First-principles data

Q: What does r2SCAN+rVV10 shifted to the HSE06 gap give for ordered SnSe1.5S0.5 (Pmn21, No. 31)?
A: The computed offset of the absorption onset above the band gap is 0.60 eV, the direct-transition absorption onset at α = 10 × 10⁴ cm⁻¹ is 2.36 eV, the direct absorption coefficient at 589 nm is 3.5 per μm and the η_max of an ideal 0.5 μm thick solar cell (direct transitions only) is 17.5 %.

Task: estimate the r2SCAN shifted to the HSE06 gap result for AgCuF3 (I4/mmm).
Answer: computed offset of the absorption onset above the band gap 0.67 eV, direct-transition absorption onset at α = 10 × 10⁴ cm⁻¹ 3.66 eV, direct absorption coefficient at 589 nm 0.00 per μm and η_max of an ideal 0.5 μm thick solar cell (direct transitions only) 2.6 %

Task: estimate the r2SCAN+rVV10 shifted to the HSE06 gap result for K6Tl2Sb3 (C2/c).
Answer: computed offset of the absorption onset above the band gap 0.08 eV, direct-transition absorption onset at α = 10 × 10⁴ cm⁻¹ 0.62 eV, direct absorption coefficient at 589 nm 29 per μm and η_max of an ideal 0.5 μm thick solar cell (direct transitions only) 14.2 %

Q: What does r2SCAN+U shifted to the HSE06 gap give for Co2Bi11O20 (P1, No. 1)?
A: The computed offset of the absorption onset above the band gap is 0.10 eV, the direct-transition absorption onset at α = 10 × 10⁴ cm⁻¹ is 3.26 eV, the direct absorption coefficient at 589 nm is 0.00 per μm and the η_max of an ideal 0.5 μm thick solar cell (direct transitions only) is 15.8 %.

Task: estimate the r2SCAN+U shifted to the HSE06 gap result for Fe2AcTlO6 (Imm2, No. 44).
Answer: computed offset of the absorption onset above the band gap 0.73 eV, direct-transition absorption onset at α = 10 × 10⁴ cm⁻¹ 2.76 eV, direct absorption coefficient at 589 nm 0.00 per μm and η_max of an ideal 0.5 μm thick solar cell (direct transitions only) 9.7 %

Task: estimate the r2SCAN+rVV10 shifted to the HSE06 gap result for ThCe2Sr3P6 (C2/m, No. 12).
Answer: computed offset of the absorption onset above the band gap 0.39 eV, direct-transition absorption onset at α = 10 × 10⁴ cm⁻¹ 1.58 eV, direct absorption coefficient at 589 nm 52 per μm and η_max of an ideal 0.5 μm thick solar cell (direct transitions only) 22.1 %

Task: estimate the r2SCAN shifted to the HSE06 gap result for NpSc2Na3Se6 (C2/m, No. 12).
Answer: computed offset of the absorption onset above the band gap 0.11 eV, direct-transition absorption onset at α = 10 × 10⁴ cm⁻¹ 2.17 eV, direct absorption coefficient at 589 nm 6.5 per μm and η_max of an ideal 0.5 μm thick solar cell (direct transitions only) 23.8 %

Task: estimate the r2SCAN shifted to the HSE06 gap result for Ru2HgTlO8 (C2/m, No. 12).
Answer: computed offset of the absorption onset above the band gap 0.17 eV, direct-transition absorption onset at α = 10 × 10⁴ cm⁻¹ 0.60 eV, direct absorption coefficient at 589 nm 19 per μm and η_max of an ideal 0.5 μm thick solar cell (direct transitions only) 7.8 %

Q: What does r2SCAN shifted to the HSE06 gap give for Al3Ca6Si8N18 (P1, No. 1)?
A: The computed offset of the absorption onset above the band gap is 0.04 eV, the direct-transition absorption onset at α = 10 × 10⁴ cm⁻¹ is 1.63 eV, the direct absorption coefficient at 589 nm is 2.1 per μm and the η_max of an ideal 0.5 μm thick solar cell (direct transitions only) is 28.2 %.

Q: What does r2SCAN+rVV10 shifted to the HSE06 gap give for Bi2TeSe2 (R3m, No. 160)?
A: The computed offset of the absorption onset above the band gap is 0.30 eV, the direct-transition absorption onset at α = 10 × 10⁴ cm⁻¹ is 1.71 eV, the direct absorption coefficient at 589 nm is 35 per μm and the η_max of an ideal 0.5 μm thick solar cell (direct transitions only) is 21.9 %.

Q: What does r2SCAN+rVV10 shifted to the HSE06 gap give for SrLaAuTe3 (Cmcm)?
A: The computed offset of the absorption onset above the band gap is 0.42 eV, the direct-transition absorption onset at α = 10 × 10⁴ cm⁻¹ is 2.41 eV, the direct absorption coefficient at 589 nm is 3.8 per μm and the η_max of an ideal 0.5 μm thick solar cell (direct transitions only) is 20.3 %.

Q: What does r2SCAN shifted to the HSE06 gap give for Ga2SeS2 (Cc, No. 9)?
A: The computed offset of the absorption onset above the band gap is 0.14 eV, the direct-transition absorption onset at α = 10 × 10⁴ cm⁻¹ is 3.74 eV, the direct absorption coefficient at 589 nm is 0.00 per μm and the η_max of an ideal 0.5 μm thick solar cell (direct transitions only) is 6.3 %.

Q: What does r2SCAN shifted to the HSE06 gap give for Pr2La2O4Se3 (Amm2, No. 38) (remark: 4f levels left out)?
A: The computed offset of the absorption onset above the band gap is 0.13 eV, the direct-transition absorption onset at α = 10 × 10⁴ cm⁻¹ is 2.46 eV, the direct absorption coefficient at 589 nm is 0.00 per μm and the η_max of an ideal 0.5 μm thick solar cell (direct transitions only) is 14.4 %.

Task: estimate the r2SCAN shifted to the HSE06 gap result for Mg3Eu2H10 (C2/m, No. 12).
Answer: computed offset of the absorption onset above the band gap 0.18 eV, direct-transition absorption onset at α = 10 × 10⁴ cm⁻¹ 2.74 eV, direct absorption coefficient at 589 nm 0.00 per μm and η_max of an ideal 0.5 μm thick solar cell (direct transitions only) 14.6 %

Q: What does r2SCAN shifted to the HSE06 gap give for ThZrN2Te (P21/m)?
A: The computed offset of the absorption onset above the band gap is 0.82 eV, the direct-transition absorption onset at α = 10 × 10⁴ cm⁻¹ is 3.15 eV, the direct absorption coefficient at 589 nm is 0.00 per μm and the η_max of an ideal 0.5 μm thick solar cell (direct transitions only) is 6.5 %.

Q: What does r2SCAN+rVV10 shifted to the HSE06 gap give for NiH6I2 (C2/m, No. 12)?
A: The computed offset of the absorption onset above the band gap is 0.64 eV, the direct-transition absorption onset at α = 10 × 10⁴ cm⁻¹ is 3.91 eV, the direct absorption coefficient at 589 nm is 0.00 per μm and the η_max of an ideal 0.5 μm thick solar cell (direct transitions only) is 3.2 %.